Computed values

Compound  Space group  Theory  Result
Sn6Ni4Sc  I-42m  r²SCAN  nearest neighbours (Ni–Sn) 2.51 Å; nearest neighbours (Sc–Sn) 3.06 Å
InBaTe2  P2_1/c  r2SCAN+rVV10  nearest neighbours (In–Te) 2.93 Å; nearest neighbours (Ba–Te) 3.45 Å
Ba2LaS3  C2/m  r2SCAN+rVV10  nearest neighbours (La–S) 2.96 Å; nearest neighbours (Ba–S) 3.09 Å
In3Gd5O  I4/mcm  r²SCAN  nearest neighbours (Gd–O) 2.25 Å; nearest neighbours (In–In) 3.07 Å; nearest neighbours (Gd–In) 3.21 Å
Zr3Fe3N  Fd-3m  r²SCAN  nearest neighbours (Zr–N) 2.25 Å; nearest neighbours (Fe–Fe) 2.53 Å
SrPtSb  P-6m2  r2SCAN+rVV10  nearest neighbours (Pt–Sb) 2.61 Å; nearest neighbours (Sr–Pt) 3.45 Å
lithium superoxide  Pbca  r²SCAN  nearest neighbours (O–O) 1.33 Å; nearest neighbours (Li–O) 2.04 Å
Al7FeBi4O18  P2  r2SCAN+U  nearest neighbours (Al–O) 1.74 Å; nearest neighbours (Fe–O) 1.95 Å; nearest neighbours (Bi–O) 2.15 Å
Sc2NaS3  P6_3/mmc  r²SCAN  nearest neighbours (Sc–S) 2.57 Å; nearest neighbours (Na–S) 2.87 Å
Ca4YbO10B3  Cm  r²SCAN  nearest neighbours (B–O) 1.37 Å; nearest neighbours (Yb–O) 2.19 Å; nearest neighbours (Ca–O) 2.30 Å
Rh2PtSn2  Cmc21  r²SCAN  nearest neighbours (Rh–Sn) 2.63 Å; nearest neighbours (Pt–Sn) 2.68 Å
ZnPd4La  Cmmm  r²SCAN  nearest neighbours (Pd–Zn) 2.59 Å; nearest neighbours (La–Pd) 2.96 Å
MnAgCsBr4  P2_1/m  r2SCAN+U+rVV10  nearest neighbours (Mn–Br) 2.47 Å; nearest neighbours (Ag–Br) 2.67 Å; nearest neighbours (Cs–Br) 3.48 Å
MnZnF5  C2/c  r2SCAN+U  nearest neighbours (Mn–F) 1.84 Å; nearest neighbours (Zn–F) 1.97 Å
Bi2InPd7Sb2  C2/m  r²SCAN  nearest neighbours (Pd–Sb) 2.62 Å; nearest neighbours (Pd–Bi) 2.80 Å; nearest neighbours (Pd–In) 2.84 Å; nearest neighbours (Pd–Pd) 2.84 Å
Ag3In2As3O12  C2/c  r²SCAN  nearest neighbours (As–O) 1.66 Å; nearest neighbours (In–O) 2.11 Å; nearest neighbours (Ag–O) 2.38 Å
Al2PdCa  Cmcm  r²SCAN  nearest neighbours (Pd–Al) 2.55 Å; nearest neighbours (Ca–Pd) 2.86 Å
Pd4MgSb  Cmmm  r²SCAN  nearest neighbours (Mg–Pd) 2.70 Å; nearest neighbours (Pd–Sb) 2.70 Å
cesium hexachlorotitanate  Fm-3m  r2SCAN+rVV10  nearest neighbours (Ti–Cl) 2.35 Å; nearest neighbours (Cs–Cl) 3.59 Å
CoTaLa  P4/nmm  r²SCAN  nearest neighbours (Ta–Co) 2.47 Å; nearest neighbours (La–Co) 2.87 Å
Mn3Zn7  C2/m  r²SCAN  nearest neighbours (Mn–Zn) 2.64 Å; nearest neighbours (Zn–Zn) 2.65 Å
InPt2Sc4  P6_3/mmc  r²SCAN  nearest neighbours (Sc–Pt) 2.70 Å; nearest neighbours (Sc–In) 2.76 Å
TbPdAl  Pnma  r²SCAN  nearest neighbours (Pd–Al) 2.59 Å; nearest neighbours (Tb–Pd) 2.83 Å
MoW2  P-3m1  r²SCAN  nearest neighbours (W–Mo) 2.74 Å